A (001)-oriented surface of TaWCoTl (space group I4/mmm) (slab: large) was studied in RPBE, where its adsorption energy of atomic hydrogen at the GGA-RPBE level equals 0.22 eV.
Within r2SCAN+rVV10, RaBaPt (space group R$\bar{3}$m) is found to have a calculated VBM–CBM gap of 0.00 eV.
Cs$_2$Ag$_2$SnTe$_2$S$_2$ (space group C2/c) was studied in r2SCAN+rVV10, where its shear modulus of elasticity equals 9 GPa and its Young's modulus E equals 24 GPa.
Within hybrid DFT (HSE06), ordered In$_{0.2}$Ga$_{0.8}$Sb (space group Imm2) is found to have a calculated VBM–CBM gap of 0.53 eV.